Simulation summary

We ran HSE06 hybrid DFT on trigonal ZnMg2O3 (P-3m1) and found that its theoretical band gap is 5.0 eV.

We ran PET-OMat-S+D3(BJ) (machine-learned potential) on delafossite YCuO2 (R-3m) (+1.5% shear strain between [11-20] and [1-100]) and found that its energy relative to the unstrained cell is 0.816 meV/atom and its shear stress is 1.090 GPa.

We ran revPBE0 on tetragonal LaBaS2F (P4/nmm) (-0.5% biaxial strain in the (100) plane) and found that its theoretical smallest direct gap is 2.150 eV, its energy relative to the unstrained cell is 0.407 meV/atom and its mean in-plane stress, positive in tension is -0.490 GPa.

When Zr3In (P63/mmc) is calculated with AM05, the formation energy is -0.3 eV per atom.